Computed values

At the optB88-vdW level, Ga2Hf2VZn2Zr (C222) (remark: doubtful: it includes the strain energy of another functional's geometry) shows an energy of mixing ΔE_mix (reference states: HfZrZnGa and HfVZnGa, both in space group I-4m2) of 24.98 meV/atom.